Computed values

r2SCAN+rVV10 predicts that anatase TiO2:B,H (1 B replacing Ti, 1 interstitial H, 8-formula-unit cell) (lowest arrangement found, stress-free, space group P1, the ideal anatase cell's axes a ≤ b) (remark: this method missed its lab check; the cell is polar, so this may be a frozen ferroelectric's response) has a soft-mode share of the ionic permittivity along c of 0.15.